Calculated properties

formula, case, theory, remark, result
"OH-terminated a-SiO2, 4.1 OH/nm²", "etch step (*O)3Si(OH) + H2O(g) → (*O)2Si(OH)2 + *OH (H2O breaking the Si-O back bond), at a site where one Si atom starts bonded to O at 1.59, O at 1.61, O at 1.64, O at 1.65 Å, 1.45 nm² cell", ωB97M-V//r²SCAN+rVV10 with a CCSD(T) cluster correction, "r2SCAN+rVV10 missed its lab check on barriers; a higher saddle may lie on the way; one patch of a glass that a learned potential made; one site of one small amorphous model; the surface is metastable, as it has a lower form", activation barrier (from the adsorbed state) 1.73 eV; transition-state energy (relative to the separated reactants) 1.07 eV; reverse barrier 2.13 eV
"(2×1) Si(100) with F on every dimer atom, one each", "etch step (*Si)2(*SiF)Si• + Cl2(g) → (*Si)2(*SiF)SiCl + Cl(g) (the dangling bond taking Cl from Cl2), 1.18 nm² cell", r²SCAN+rVV10, this method missed its lab check on barriers; no saddle was found; semilocal DFT tends to lower or remove radicals' barriers; the barrier from the intact adsorbed state is unknown; the path was followed in a higher electronic state, activation barrier (from the start of the path) 0.00 eV
"α-Al2O3(0001), hydroxylated, 15.3 bridging OH groups/nm²", "reaction O-H* + ZrCl4 → O-ZrCl3* + HCl (first ligand exchange), 1.37 nm² cell", HSE06-D3(BJ)//r²SCAN+rVV10, r2SCAN+rVV10 missed its lab check on barriers, activation barrier (from the adsorbed state) 1.20 eV; transition-state energy (relative to the separated reactants) -1.77 eV
amorphous Si3N4 with 4.3 NH2 and 4.3 NH per nm², "reaction CH3O3S* + H* → MeSO3H at a full inhibitor layer of methanesulfonic acid (bound by MeSO3H + NH2* → CH3SO3* + NH3; 3.4 per nm²), 1.16 nm² cell", HSE06-D3(BJ)//r²SCAN+rVV10, r2SCAN+rVV10 missed its lab check on layers' densities and losses; a lower path may exist; its edge-sharing tetrahedra may be unusually reactive; one patch of a glass that a learned potential made; the slab has a lower form, activation barrier 3.30 eV
otherwise H-covered Si(001)-2×1, "reaction AsH2C(CH3)3(g) → AsHC(CH3)3* + H* (dissociative adsorption; AsHC(CH3)3 goes to the Si atom and H to the Ge atom) at the two atoms of one dimer (bare Si and bare Ge), 2.36 nm² cell", rev-vdW-DF2//r²SCAN+rVV10, r2SCAN+rVV10 missed its lab check on barriers, activation barrier (from the adsorbed state) 0.55 eV; transition-state energy (relative to the separated reactants) -0.68 eV; reverse barrier 1.38 eV
clean IrO2(110), "etch step CH3F(g) → CH3 (on 1 O) + F (on 1 Ir) (CH3F breaking its C-F bond), 1.20 nm² cell", r²SCAN+rVV10, not checked against measurements; a lower path may exist; a structure isn't fully relaxed, activation barrier (from the adsorbed state) 1.48 eV; transition-state energy (relative to the separated reactants) 0.34 eV; reverse barrier 2.83 eV
otherwise H-passivated 4H-SiC (000-1) surface, "reaction CH3* + H* → CH2* + H2(g) (elimination from an adsorbed fragment; the group's H leaves with the other site's H) at two neighbouring top atoms (C-CH3 and C-H), 0.98 nm² cell", RPBE//r²SCAN+rVV10, not checked against measurements, activation barrier 3.98 eV; reverse barrier (from the adsorbed products) 0.23 eV
clean TiN(100), "reaction Ru(EtCp)2 → C14H17Ru* + H* (by C-H scission, on the surface's metal atoms; Ru(EtCp)2 = bis(ethylcyclopentadienyl)ruthenium) at a full inhibitor layer of hexanethiol (bound by HexSH → C6H13S* + ½ H2; 5.6 per nm²), 1.78 nm² cell", rev-vdW-DF2//r²SCAN+rVV10, "not checked against measurements; from a constrained structure, not a true saddle; its electronic state is in doubt", activation barrier (from the adsorbed state) 7.25 eV